Computed values

GeSi$_{3}$O$_{8}$ (P2/m, No. 10) was studied in optB88-vdW, where its mean electron mass equals 0.44 electron masses.
Within DFT (PBE), Li2CdSiSe4 (I-4) is found to have a shear modulus (Hill average) of 14.58 GPa, a Young's modulus (Hill average) of 38.12 GPa, an elastic constant C11 of 46.42 GPa, an elastic constant C12 of 22.47 GPa and an elastic constant C13 of 28.38 GPa.